Simulation summary

InGaZnO₄ in the amorphous phase, metal with the most spin at an O vacancy (charge +1) | r2SCAN (remark: not checked against measurements; a learned potential made the glass; the isotropic part lacks core polarization; such forms are almost never the stable ones; some sites may ionize in a larger cell) | isotropic ⁶⁷Zn hyperfine coupling (mean over 4 sites where that is Zn) 431 MHz | isotropic ⁶⁷Zn hyperfine coupling (lowest of 4 sites where that is Zn) 310 MHz | isotropic ⁶⁷Zn hyperfine coupling (highest of 4 sites where that is Zn) 721 MHz | scatter (1σ) of the isotropic ⁶⁷Zn hyperfine coupling (over 4 sites where that is Zn) 194 MHz
GaAs:S (F-43m, N_S = 3.4×10²⁰ cm⁻³, 1.56% of As sites), periodic array of neutral dopants, at the undoped r2SCAN lattice, no spin-orbit coupling | LAK on r2SCAN geometries (remark: not checked against measurements) | number of free electrons per dopant 1
triclinic HZO (HfZrO₄) (P-1, triclinic), N substitutional on O, an ordered alloy, on the 2i site with 1 Hf + 2 Zr + 1 O neighbours at a mean 2.20 Å | r2SCAN with HSE06 band edges (remark: an unsure finite-size correction; the host's gap may be too narrow; this method missed its lab check) | transition level above valence band (+5/+4) 0.63 eV | transition level below conduction band (+5/+4) 4.75 eV | transition level above valence band (+4/+2) 1.21 eV | transition level below conduction band (+4/+2) 4.17 eV
F⁻-induced Si–H bond scission in the SiGe model cluster Si(GeH₃)F₂–H in water, 3 further explicit waters, etchant at 1 mol/L, associative path | PBE0-D3(BJ)/SMD//B3LYP-D4 (remark: this method missed its lab check; no saddle was found, so a constrained structure stands in for it; in ωB97M-V/SMD it lies below a neighboring minimum, so is no barrier from that side) | Gibbs energy of the first transition state relative to the separated reactants (Si-F forms, 25 °C) 35.0 kJ/mol
amorphous In-Ga-Zn-O (In:Ga:Zn = 5:1:3), Ga atom (bonded to 4 O; 3.54 Å from the defect) at interstitial H (charge +1; as a hydroxyl; nearest metals Zn at 2.4 Å, In at 2.5 Å, In at 2.8 Å, In at 3.0 Å and In at 3.1 Å) | HSE06 on r2SCAN geometries (remark: such values missed their lab check; a learned potential made the glass; the sign means little, as η is near 1) | quadrupole coupling C_Q of ⁷¹Ga 18.7 MHz
free pair of neutral cobalt and cesium atoms, lowest electronic state found, head-on collision, by centre-of-mass energy | scalar-relativistic MP2 (remark: not checked against measurements; far from CCSD(T), as second order isn't enough) | distance of closest approach (at 10 eV) 1.506 Å | distance of closest approach (at 30 eV) 1.325 Å
clean (100)-oriented TiN surface, (2,4-dimethylpentadienyl)(ethylcyclopentadienyl)ruthenium adsorbed on a full inhibitor layer of butanethiol (bound by BuSH → C4H9S* + ½ H2; 5.6 per nm²), 1.78 nm² cell, gas at 10 Pa | transition-state theory on r2SCAN+rVV10 (remark: not checked against measurements; the reference layer relaxed to a lower form; with estimated vibrations) | log10 of the equilibrium fractional coverage by the intact molecule, ignoring reactions (250 °C) -11.4
bare Cu(110), (dimethylamino)trimethylsilane adsorbed, 1.08 nm² cell, gas at 10 Pa | transition-state theory on optB88-vdW//r2SCAN+rVV10 (remark: not checked against measurements) | log10 of the equilibrium fractional coverage by the intact molecule, ignoring reactions (250 °C) -4.4
MgO (Fm-3m), P on O's site, charge -1, no free-carrier scattering, 1e20 defects/cm³, 300 K, relaxation-time approximation | HSE06 (partly with r2SCAN force constants) + T-matrix and Boltzmann transport (remark: the same calculation in r2SCAN missed its lab check on dopants that give free carriers; the defect's scattering is probably a little low) | phonon frequency (below which 50% of the heat is carried) 4.9 THz | phonon mean free path (below which 50% of the heat is carried) 38 nm
NiCl₂(10-14), reaction Ni* + 2 Cl* + 2 Htfac(g) → Ni vacancy + Ni(tfac)2(g) + 2 HCl(g) (tfac = trifluoroacetylacetonate) at a top Ni atom (originally bonded to 5 Cl), 1.44 nm² cell | r2SCAN+rVV10 (remark: this method missed its lab check on which materials etch; another spin state is close in energy) | overall reaction energy per atom removed 2.65 eV
substitutional H on an O site in amorphous indium zinc oxide (In/Zn = 2/1), mean over 3 sites with 2 In + 2 Zn around the site, Fermi level at the conduction band minimum, against ½O2 and ½H2 | HSE06 (remark: a learned potential made the glass; not checked against measurements) | formation energy (charge +1) 2.61 eV
non-crystalline HfO₂ carrying 6.7 OH per nm² of surface, C atom (bonded to O and 2 C) of intact adsorbed hexafluoroacetylacetone (enol), coverage 0.84 per nm² | r2SCAN on r2SCAN+rVV10 geometries (remark: one small patch, and a learned potential made the glass; at best metastable, as a reacted form is lower; a bond of the surface opens) | Bader charge of C (ground state) 0.60 e | Bader charge of C (with the core hole, counting its charge) -0.46 e | adsorbate's gain of Bader electrons with the core hole (which overstates the charge transfer) 0.23
amorphous In-Ga-Zn-O (In:Ga:Zn = 1:4:1), Ga atom (bonded to 4 O; to 5 O without the defect; 2.40 Å from the defect) at an O vacancy (charge 0; the missing O was bonded to 3 Ga; nearest metals Ga at 1.6 Å, Ga at 1.7 Å, Ga at 2.4 Å, Ga at 2.8 Å and Ga at 3.2 Å) | HSE06 on r2SCAN geometries (remark: such values missed their lab check; a learned potential made the glass; the sign means little, as η is near 1) | quadrupole coupling C_Q of ⁷¹Ga -20.6 MHz
clean Mo(110) surface after uptake of 1.2 S atoms/nm², 0.84 nm² cell | r2SCAN+rVV10 (remark: from a provisional projection) | mean ICOHP of the intact back bonds to Mo before the modification (surface Mo bonded to 1 S of the added atoms) -2.27 eV | mean ICOHP of the intact back bonds to Mo after the modification (surface Mo bonded to 1 S of the added atoms) -2.09 eV
cubic Al1 Pd1 (P2₁3, cubic), V_Pd–V_Al complex | r2SCAN (remark: this method missed its lab check on diffusion in compounds) | effective formation energy (stoichiometric crystal at 300 °C) 3.22 eV
reaction Ir(MeCp)(chd)* → Ir(cyclo[C(CH2)CHCHCHCH])(chd)* + H* on Ir(111) precovered with 5.6 NH per nm², 1.61 nm² cell, chd: 1,3-cyclohexadiene | rev-vdW-DF2 (remark: this method missed its lab check on clean surfaces' barriers; the layer has a lower arrangement that the search missed; the barrier may be too high, as the path starts above the reactants' lowest state; the search may have missed a lower arrangement of the layer) | activation barrier from the adsorbed reactant 1.24 eV | energy of the transition state relative to the gas-phase reactant 0.25 eV
hydroxylated (111) surface of bixbyite-type Y₂O₃ with a bridging OH coverage of 3.1 nm⁻², Cl atom (in Cl3Hf; bonded to Hf; accepting an H bond from O) of the adsorbed product of the step O-H* + HfCl4 → O-HfCl3* + HCl, coverage 0.52 per nm² | r2SCAN+rVV10 (remark: the product may have lower forms) | bond length Cl-Hf 2.41 Å | hydrogen-bond length from H to its acceptor (accepted from O) 2.34 Å | height above the adsorbate-free surface's top heavy atom 2.5 Å
amorphous Si₃N₄ with surface densities of 4.3 NH₂ and 4.3 NH per nm², reaction N-H* + HfCp(NMe2)3 → N-Hf(C5H5)(NMe2)2* + HNMe2 (HfCp(NMe2)3 = (cyclopentadienyl)tris(dimethylamido)hafnium) at a full inhibitor layer of butylamine (bound by BuNH2 → C4H11N*; 1.7 per nm²), 1.16 nm² cell | ωB97M-V//r2SCAN+rVV10 (remark: not checked against measurements; an unconfirmed saddle; its edge-sharing tetrahedra may be unusually reactive; one patch of a glass that a learned potential made; the slab has a lower form) | transition-state energy (relative to the separated reactants) -0.07 eV | activation barrier (from the adsorbed state) 1.18 eV | shift of the transition-state energy by the inhibitor (inhibited less uninhibited surface, each at its best site) 0.47 eV
free pair of neutral nitrogen and copper atoms, lowest electronic state found, head-on collision, by centre-of-mass energy | scalar-relativistic LDA (remark: not checked against measurements) | distance of closest approach (at 1 eV) 1.290 Å | distance of closest approach (at 3 eV) 1.234 Å | distance of closest approach (at 10 eV) 1.113 Å | distance of closest approach (at 30 eV) 0.944 Å | distance of closest approach (at 100 eV) 0.723 Å | distance of closest approach (at 300 eV) 0.542 Å
gas-phase reaction AgCl(N2) → AgCl + N2 | CCSD(T)//PBE0-D3(BJ) (remark: not checked against measurements) | bond dissociation enthalpy at 298 K 52.6 kJ/mol
Pt2Al3 (P-3m1), jump of one host Pt atom into a neighboring Pt vacancy, 4.21 Å jump with fractional vector 1, 1, 0 | RPBE + a wind-force scattering model (remark: the same calculation in r2SCAN missed its lab check; its sign is often wrong in transition metals; the jump passes through an intermediate minimum) | electron-wind coefficient K, the wind's effective charge times the resistivity (negative if pushed along the electron flow) (current along the jump) -457 μΩ cm
amorphous In-Ga-Zn-O (In:Ga:Zn = 2:1:1), O atom (bonded to 3 In and 1 Zn; to 3 In without the defect; 3.74 Å from the defect) at an O vacancy holding two H (charge 0; as two H on metals; the missing O was bonded to 1 In, 1 Ga and 2 Zn; nearest metals In at 1.9 Å, Ga at 2.0 Å, Zn at 2.1 Å, Zn at 2.2 Å and Zn at 3.6 Å) | HSE06 on r2SCAN geometries (remark: such values missed their lab check; a learned potential made the glass) | quadrupole coupling C_Q of ¹⁷O 4.32 MHz
O atom transfer from adsorbed CO₂ to the Al-terminated RuAl(100) surface, leaving CO* | harmonic transition-state theory on r2SCAN+rVV10//rev-vdW-DF2 (remark: the same calculation in rev-vdW-DF2 missed its lab check on barriers) | log10 of the forward rate constant in s⁻¹ (200 °C) 1.2 | log10 of the forward rate constant in s⁻¹ (300 °C) 3.4 | log10 of the forward rate constant in s⁻¹ (400 °C) 4.9 | log10 of the backward rate constant in s⁻¹ (300 °C, per site at unit coverages) 7.3 | log10 of the reaction probability per collision from the gas (300 °C) 0.0
α-cristobalite SiO₂(101) surface with a single-silanol density of 4.9 nm⁻², reaction O-Hf(OMe)3* → O-HfH(OMe)2* + H2C=O (β-hydride elimination; following O-H* + Hf(OMe)4 → O-Hf(OMe)3* + MeOH; the grafted Hf is bonded to one O and one OH of the surface), 1.63 nm² cell | ωB97M-V//r2SCAN+rVV10 (remark: not checked against measurements; the saddle may be that of another motion) | activation barrier 2.39 eV | reverse barrier (from the adsorbed products) 0.16 eV | overall barrier (largest rise from any state to a later one, desorption included) 2.98 eV